First-principles data

According to PBEsol, a (110) slab of Sc₃Pd₂Cu (space group P4/mmm) (6.9 Å film) has a vacuum work function of 3.6 eV.